crystal, space group, method, remark, formation energy [eV/atom]
Sc4LiAg3, "P4/mmm, #123", hybrid DFT (HSE06), -, -0.17
In3Al4As4Bi3, "R3m, #160", hybrid DFT (HSE06), doubtful: it includes the strain energy of another functional's geometry, -0.25